Simulation summary

* ZrSnSe$_4$ (#164): PBE+D3(BJ) lattice constant a 3.789 Å, cell length c 24.16 Å